{"formula": "three-step thermal ALD of Rh on the Rh(111) surface with sequential Rh(CH2CHCH2)(CO)2, NH3 and H2 exposures", "case": "doses: 10 Pa for 2 s then 100 Pa for 10 s then 100 Pa for 10 s, with 5 s purges", "xc": "a mean-field microkinetic model on optB88-vdW//rev-vdW-DF2 (worse than guessing on published processes)", "remark": "this model missed its lab check; the model has no sink for the precursor's carbon, so any that stays limits growth; unlimited, CVD-like growth from an endless supply of gas, with solid C favoured", "net growth per cycle of rhodium at a deposition temperature of 300 °C [atoms/nm²]": 73, "net growth per cycle of rhodium at a deposition temperature of 400 °C [atoms/nm²]": 3100}